First-principles data

InAlO₃ (indium aluminum oxide) (No. 161), under biaxial strain of +0.5% in the (101̄0) plane | PBE (remark: doubtful) | directionally averaged hole effective mass (harmonic mean) 2.575 m₀
TlNaTiF₆ (thallium sodium titanium fluoride) (No. 216) | PBEsol (remark: doubtful) | directionally averaged hole effective mass (harmonic mean) 1.948 m₀
Li₈HfO₆ (lithium hafnium oxide) (No. 148), under biaxial strain of +2% in the (0001) plane | PBEsol | directionally averaged hole effective mass (harmonic mean) 1.214 m₀ | energy relative to the unstrained structure 4.415 meV atom⁻¹ | ⟨σ∥⟩ (tension positive) 3.820 GPa
ordered AlP₀.₅As₀.₅ (No. 160) | PBE+D4 | directionally averaged hole effective mass (harmonic mean) 0.290 m₀ | modulus of rigidity (Hill average) 44.97 GPa | VRH Young's modulus 113.6 GPa | elastic stiffness coefficient c11 148.9 GPa | elastic stiffness coefficient c12 50.28 GPa
HfGeO4 (P-4m2), at 3 GPa | r2SCAN (remark: doubtful) | directionally averaged hole effective mass (harmonic mean) 1.600 m₀
SrBaZr2O6 (Pmm2) | PW91 (remark: doubtful) | directionally averaged hole effective mass (harmonic mean) 1.359 m₀
In₂GaP₃ (indium gallium phosphide) (No. 44) | PBEsol | directionally averaged hole effective mass (harmonic mean) 0.147 m₀
GeSiO4 (P63mc) | r2SCAN (remark: doubtful) | directionally averaged hole effective mass (harmonic mean) 1.847 m₀
N₈Pb₃Si₃ (No. 146) | PBE (remark: doubtful: the gap is so narrow that the bands may be inverted) | directionally averaged hole effective mass (harmonic mean) 1.354 m₀
ScCu₂GaO₄ (scandium copper gallium oxide) (No. 149), under biaxial strain of -1.5% in the (0001) plane | PBEsol | directionally averaged hole effective mass (harmonic mean) 3.147 m₀ | energy relative to the unstrained structure 4.471 meV atom⁻¹ | ⟨σ∥⟩ (tension positive) -3.797 GPa
Li₃BiTe₃ (lithium bismuth telluride) (No. 161) | LAK | directionally averaged hole effective mass (harmonic mean) 0.709 m₀
LaY₅Al₂O₁₂ (lanthanum yttrium aluminum oxide) (No. 8), +3.38% [001]/[010] shear strain | PBEsol (remark: doubtful) | directionally averaged hole effective mass (harmonic mean) 1.965 m₀
ordered Sn₀.₂₅Si₀.₇₅O₂ (No. 12), under biaxial strain of -0.5% in the (100) plane | GLLB-SC | directionally averaged hole effective mass (harmonic mean) 1.397 m₀
magnesium sulfate (No. 63), uniaxial [010] strain of -0.75% | LDA | directionally averaged hole effective mass (harmonic mean) 1.946 m₀
InGa₃Al₄N₈ (indium gallium aluminum nitride) (No. 8), uniaxial [001] strain of +1% | r2SCAN | directionally averaged hole effective mass (harmonic mean) 0.828 m₀ | energy relative to the unstrained structure 0.997 meV atom⁻¹ | stress along the uniaxial loading direction (positive for tension) 2.948 GPa
cubic perovskite strontium hafnate | BLYP (remark: doubtful) | directionally averaged hole effective mass (harmonic mean) 1.341 m₀
Ge4SSe3 (P-1) | rev-vdW-DF2 | directionally averaged hole effective mass (harmonic mean) 0.425 m₀ | energy relative to the ordered Pm structure -0.653 meV atom⁻¹
Ge₃N₈Si₂Zr (No. 6) | LDA (remark: doubtful) | directionally averaged hole effective mass (harmonic mean) 1.588 m₀
AlBBaF₂O₃ (No. 190), -1.5% equibiaxial strain in (0001), other strain components zero | PBEsol (remark: doubtful) | directionally averaged hole effective mass (harmonic mean) 3.886 m₀
MgZn7Te8 (Pm), +1.6% uniaxial strain along [100] | PBEsol | directionally averaged hole effective mass (harmonic mean) 0.234 m₀ | energy relative to the unstrained structure 1.265 meV atom⁻¹ | stress along the uniaxial loading direction (positive for tension) 0.931 GPa
LaYAl2O6 (I-42m), -4.5% uniaxial strain along [001], other dimensions held | PBEsol (remark: doubtful) | directionally averaged hole effective mass (harmonic mean) 1.950 m₀
Os2GaP (P21) | PBEsol (remark: doubtful: the gap is so narrow that the bands may be inverted) | directionally averaged hole effective mass (harmonic mean) 0.629 m₀
Sr₂TiSnO₆ (strontium titanium tin oxide) (No. 123) | LDA (remark: doubtful) | directionally averaged hole effective mass (harmonic mean) 1.053 m₀
NaNbN₂ (sodium niobium nitride) (No. 166), under biaxial strain of +2% in the (0001) plane | SCAN | directionally averaged hole effective mass (harmonic mean) 0.306 m₀ | energy relative to the unstrained structure 12.44 meV atom⁻¹ | ⟨σ∥⟩ (tension positive) 8.810 GPa